Calculated properties

Task: estimate the PBEsol on HSE06 geometries result for the B_Mg–B_Mg center in magnesium monoxide (MgO) (charge +1, spin 1/2, about C2 symmetry, nucleus: O with 6 Mg at 2.08 to 2.20 Å, 2.79 Å from the atom with the most spin, mean of 2 alike) (remark: this charge is never the stable one).
Answer: isotropic ¹⁷O hyperfine coupling a -3.26 MHz, axial ¹⁷O hyperfine coupling b (A∥ = a + 2b) -0.49 MHz, quadrupole coupling eQVzz/h of ¹⁷O 0.59 MHz and net spin on the atom (in its Voronoi cell) 0.002 electrons

Task: estimate the DD-PBE0 on HSE06 geometries result for the Ga_Zr–Nb_Zr center in m-zirconium(IV) oxide (charge -1, spin 1/2, about C1 symmetry, nucleus: O with 3 Zr at 2.15 to 2.27 Å and 1 Nb at 2.25 Å, 2.25 Å from the atom with the most spin).
Answer: isotropic ¹⁷O hyperfine coupling a 0.84 MHz, axial ¹⁷O hyperfine coupling b (A∥ = a + 2b) -2.49 MHz, quadrupole coupling eQVzz/h of ¹⁷O 0.75 MHz and net spin on the atom (in its Voronoi cell) 0.021 electrons

Q: What does hybrid DFT (HSE06) give for In on Hf's site next to Zr on Hf's site in monoclinic HfO2 (P21/c) (charge +1, spin 1, about C1 symmetry, nucleus: O with 1 Zr at 2.15 Å, 1 In at 2.20 Å and 1 Hf at 2.28 Å, with the most spin)?
A: The isotropic ¹⁷O hyperfine coupling a is -23.3 MHz, the axial ¹⁷O hyperfine coupling b (A∥ = a + 2b) is -61.2 MHz, the quadrupole coupling eQVzz/h of ¹⁷O is -14.0 MHz, the field-gradient asymmetry η is 0.17, the net spin on the atom (in its Voronoi cell) is 0.843 electrons and the net s spin on the atom (in its PAW sphere) is 0.012 electrons.

Task: estimate the PBEsol on HSE06 geometries result for Hf on Si's site next to Sn on Si's site in alpha-quartz SiO2 (P3221) (charge -1, spin 1/2, about C1 symmetry, nucleus: O with 1 Si at 1.58 Å and 1 Sn at 2.02 Å, 2.02 Å from the atom with the most spin) (remark: a lower, rearranged state exists).
Answer: isotropic ¹⁷O hyperfine coupling a -114 MHz, axial ¹⁷O hyperfine coupling b (A∥ = a + 2b) -24.5 MHz, quadrupole coupling eQVzz/h of ¹⁷O 3.81 MHz and net spin on the atom (in its Voronoi cell) 0.161 electrons

Q: What does DD-PBE0 on HSE06 geometries give for the Ca_Ga–V_Ga center in beta-gallium sesquioxide (charge -1, spin 1/2, on the Ga site with 4 O at a mean 1.84 Å and the Ga site with 6 O at a mean 2.00 Å, about C1 symmetry, nucleus: O with 1 O at 1.30 Å, 1 Ga at 2.18 Å and 1 Ca at 2.37 Å, with the most spin)?
A: The isotropic ¹⁷O hyperfine coupling a is -48.3 MHz, the axial ¹⁷O hyperfine coupling b (A∥ = a + 2b) is -86.2 MHz and the net spin on the atom (in its Voronoi cell) is 0.494 electrons.

Q: What does r²SCAN on HSE06 geometries give for Mn_Hf in zircon-type hafnium(IV) silicate (charge 0, spin 3/2, about C2v symmetry, nucleus: O with 1 Si at 1.60 Å and 1 Hf at 2.00 Å, 2.81 Å from the atom with the most spin, mean of 2 alike) (remark: in a test radical the isotropic part was over 25% off the all-electron value)?
A: The isotropic ¹⁷O hyperfine coupling a is -1.92 MHz and the axial ¹⁷O hyperfine coupling b (A∥ = a + 2b) is -1.36 MHz.

Q: What does PBEsol on HSE06 geometries give for P on Si's site next to Y on Zr's site in ZrSiO4 (I41/amd) (charge +1, spin 1/2, about Cs symmetry, nucleus: O with 1 Si at 1.59 Å, 1 Zr at 2.14 Å and 1 Y at 2.35 Å, 2.52 Å from the atom with the most spin)?
A: The isotropic ¹⁷O hyperfine coupling a is -0.61 MHz, the axial ¹⁷O hyperfine coupling b (A∥ = a + 2b) is -6.47 MHz, the quadrupole coupling eQVzz/h of ¹⁷O is -2.46 MHz and the net spin on the atom (in its Voronoi cell) is 0.041 electrons.

Task: estimate the r²SCAN on HSE06 geometries result for the Mg_Ti–H_i center in rutile titanium(IV) oxide (P42/mnm, no. 136) (charge 0, spin 1/2, about C1 symmetry, nucleus: O with 3 Ti at 1.92 to 2.01 Å, 2.69 Å from the atom with the most spin) (remark: this charge is never the stable one; in a test radical the isotropic part was over 25% off the all-electron value).
Answer: isotropic ¹⁷O hyperfine coupling a -5.47 MHz and axial ¹⁷O hyperfine coupling b (A∥ = a + 2b) -5.57 MHz

Task: estimate the DD-PBE0 on HSE06 geometries result for Rh_Zn in zinc monoxide (ZnO) (charge 0, spin 3/2, about C3v symmetry, nucleus: O with 3 Zn at 1.96 Å and 1 Rh at 2.14 Å, 2.14 Å from the atom with the most spin).
Answer: isotropic ¹⁷O hyperfine coupling a -20.2 MHz, axial ¹⁷O hyperfine coupling b (A∥ = a + 2b) -4.72 MHz, quadrupole coupling eQVzz/h of ¹⁷O -0.26 MHz and net spin on the atom (in its Voronoi cell) 0.134 electrons

Q: What does r²SCAN on HSE06 geometries give for F on O's site next to F on O's site in α-quartz GeO2 (P3121) (charge +1, spin 1/2, about C1 symmetry, nucleus: O with 2 Ge at 1.75 Å, 1.75 Å from the atom with the most spin) (remark: this charge is never the stable one; in a test radical the isotropic part was over 25% off the all-electron value)?
A: The isotropic ¹⁷O hyperfine coupling a is -76.5 MHz and the axial ¹⁷O hyperfine coupling b (A∥ = a + 2b) is -13.7 MHz.

Task: estimate the hybrid DFT (HSE06) result for Y_Sn in rutile tin(IV) oxide (charge +1, spin 1, about C2v symmetry, nucleus: O with 2 Sn at 2.16 Å and 1 Y at 2.40 Å, with the most spin, mean of 2 alike).
Answer: isotropic ¹⁷O hyperfine coupling a -25.3 MHz, axial ¹⁷O hyperfine coupling b (A∥ = a + 2b) -65.3 MHz, quadrupole coupling eQVzz/h of ¹⁷O -14.0 MHz, field-gradient asymmetry η 0.42, net spin on the atom (in its Voronoi cell) 0.894 electrons and net s spin on the atom (in its PAW sphere) 0.013 electrons

Task: estimate the DD-PBE0 on HSE06 geometries result for Mn_Hf in ordered Hf0.5Zr0.5O2 (Pc, no. 7) (polar orthorhombic phase, Hf and Zr in alternate (001) planes, charge -1, spin 2, about C1 symmetry, nucleus: O with 1 Mn at 1.97 Å, 1 Hf at 2.07 Å and 1 Zr at 2.20 Å, 1.97 Å from the atom with the most spin).
Answer: isotropic ¹⁷O hyperfine coupling a -0.09 MHz, axial ¹⁷O hyperfine coupling b (A∥ = a + 2b) 1.94 MHz and net spin on the atom (in its Voronoi cell) -0.007 electrons